Simulation summary

formula & symmetry & case & functional & result \\
\hline
Y5RuAg2 & Pbam & ruthenium-99 Mössbauer spectra & r²SCAN & isomer shift (IS) at the Ru site relative to Ru metal 0.23 mm/s; ruthenium nuclear quadrupole coupling e²Qq 1.11 mm/s; electric field gradient (EFG) Vzz at ruthenium nuclei 14.4 ×10²¹ V/m²; ruthenium electric field gradient (EFG) asymmetry parameter 0.97 \\
CaIr2Ge2 & I4/mmm & - & r²SCAN & elastic shear modulus 75.1 GPa; E-modulus 189 GPa; negative ratio of transverse to axial strain 0.26; crystal density 10.6 g/cm^3; B 130 GPa; universal elastic anisotropy (AU) 0.22 \\